DFT results

At the r2SCAN level, rhombohedral ordered Sn0.125Si0.875 (space group R3, no. 146) (+4.5% biaxial strain in the (0001) plane) shows a strain energy per atom of 37.37 meV per atom and a mean in-plane stress (negative in compression) of 6.319 GPa.
According to HSE06, rhombohedral Mg2Cd3S3Se2 (space group R3m, no. 160) (+3% biaxial strain in the (0001) plane) has a lowest Γ-point phonon frequency excluding acoustic modes (imaginary reported as negative) of 30.69 1/cm.
According to PET-OMAD-S (machine-learned potential), c-ZrO2 has an energy relative to the P42/nmc phase of 21.52 meV per atom.
According to SevenNet-0 (machine-learned potential), tetragonal Ti2PdAl8 (space group P4/mmm, no. 123) has a cell volume per atom of 16.3 A^3/atom.
According to vdW-DF, rhombohedral Cs2RbGaF6 (space group R-3, no. 148) has a cell volume per atom of 20.4 A^3/atom.
According to PBEsol, tetragonal PtPdZn (space group I4mm, no. 107) has a θ_D^el of 296.7 K.
At the HSE06 level, monoclinic BaN2 (space group C2/c, no. 15) shows a DOS near E_F (about ±0.2 eV) of 0.403 states/eV per atom.
At the r2SCAN-L level, monoclinic AcLaTl2Se2S2 (space group P2/m, no. 10) (+1.5% shear strain between [010] and [100]) shows a calculated minimum direct band gap of 2.303 eV.
At the HSE06 level, MoV2N (space group C2/m) shows a calculated band-gap energy of 0.00 eV.
According to WC, cubic Li3Tl (space group Fm-3m, no. 225) (+1% biaxial strain in the (111) plane) has a DOS near E_F (about ±0.2 eV) of 0.395 states/eV per atom and a mean magnitude of the group velocity on the Fermi surface of 8.393 10⁵ m/s.
At the HSE06 level, Sn5Ge3Si2 (space group Cm) shows a calculated band-gap energy of 0.42 eV.
At the PET-MAD-S 1.6 (machine-learned potential) level, monoclinic LiHg2TlSe3S (space group Cm, no. 8) shows a cell volume per atom of 27.6 A^3/atom.
At the r2SCAN level, tetragonal Al2TeSe4 (space group I4/m, no. 87) (-3% uniaxial strain along [110], other dimensions held) shows a low-frequency dielectric constant of 16.4.
According to Tersoff (force field), rhombohedral ordered Ge0.25Si0.75 (space group R3m, no. 160) (-0.8% biaxial strain in the (0001) plane) has a cell volume per atom of 20.4 A^3/atom.
At the LDA (VWN) level, rhombohedral SrBi2ZrO6 (space group R3, no. 146) shows a calculated band-gap energy of 3.10 eV.
At the BEEF-vdW level, orthorhombic CsKPdCl4 (space group Pmmm, no. 47) shows a formation enthalpy of -1.52 eV per atom.
At the LDA level, tetragonal NiCu2Pt (space group P4/mmm, no. 123) shows a cell volume per atom of 11.7 A^3/atom.
At the PBEsol level, NaO (space group Immm) shows a S-wave velocity of the polycrystalline material of 3.235 km/s and a θ_D^el of 454.7 K.
At the LDA (VWN) level, HfZr4Au (space group P4/mmm) shows a DOS near E_F (about ±0.2 eV) of 1.136 states/eV per atom.
According to LDA, LuCo2BGe (space group I4mm) has a formation enthalpy of -0.65 eV per atom.
According to r2SCAN, Rb2K2Na4Se3S (space group I4mm) has a calculated density of 2.885 g/cm³, an average nearest-neighbor distance ⟨d_NN⟩ of 3.026 angstrom, a unit-cell parameter a of 6.755 angstrom, a cell parameter along the c axis of 15.39 angstrom, a mean interatomic distance between selenium and its 4 nearest neighbouring atoms of 2.917 angstrom and a mean interatomic distance between sulfur and its 4 nearest neighbouring atoms of 2.820 angstrom.
According to OFR2, rhombohedral BaSb2B2O7 (space group R32, no. 155) has a calculated minimum direct band gap of 3.151 eV.
At the MS1 level, CdScSe2 (space group P4/mmm) shows a formation enthalpy of -1.03 eV per atom.
According to HSE06, rhombohedral SnIrF6 (space group R-3, no. 148) (remark: doubtful: it relaxed to a cell whose proportions differ from the given one's by over 8%) has a formation enthalpy of -1.83 eV per atom.